tetragonal CoPdNi₂ (space group I-4m2, No. 119) by EAM (force field) -> Hill shear modulus 56.92 GPa, Hill-averaged Young's modulus 152.7 GPa, elastic stiffness coefficient c11 198.2 GPa, elastic stiffness coefficient c12 143.1 GPa, elastic stiffness coefficient c13 138.9 GPa, elastic stiffness coefficient c33 205.2 GPa
trigonal Ti₂W₅C₃N₄ (space group P3m1, No. 156) by SevenNet-0 (machine-learned potential) -> Hill shear modulus 84.54 GPa, Hill-averaged Young's modulus 236.1 GPa, elastic stiffness coefficient c11 551.8 GPa, elastic stiffness coefficient c12 343.3 GPa, elastic stiffness coefficient c13 225.7 GPa, elastic stiffness coefficient c33 723.3 GPa